Calculations on a Si atom (bonded to 2 O at 1.64 to 1.68 Å, 1 C at 1.94 Å and 1 Si at 2.52 Å; 1.5 Å from the defect's centre; 0.9 Å into the amorphous SiO2 from the interface) at an O vacancy (charge 0; 2.2 Å into the amorphous SiO2 from the interface) in a stack of SiO2 on 4H-SiC(11-20) with PBEsol ΔSCF on HSE06 geometries (remark: atoms' shifts narrowly missed their lab check; one small model of the interface; the frozen core made Si's shifts 12% too large in test molecules) yield a change in the same atom's Si 2p binding energy on introducing the defect of -0.39 eV, an initial-state term of ΔEB(Si 2p) relative to the same atom in the defect-free model of 0.07 eV and a final-state contribution to the Si 2p core-level shift relative to the same atom without the defect of -0.46 eV. With harmonic transition-state theory on rev-vdW-DF2, we obtain for the reaction Mo(C6H6)2* → Mo(cyclo[CCHCHCHCHCH])(C6H6)* + H* on Si-terminated tetragonal MoSi2(112) precovered with 6.1 Cl per nm² (A = 1.65 nm²) (remark: this method missed its lab check on clean surfaces' barriers; the surface itself rearranges; the layer rearranges into a higher form than its reference, and a lower one may exist; the search may have missed a lower arrangement of the layer; may include a further rebuilding of the surface; any barrier to entering the layer is left out; only an estimate, as no saddle converged; may be too fast, as any rise to the separated fragments isn't counted) a common logarithm of the reaction probability per surface collision from the gas phase at 300 °C, layer blocking not included of -5.5.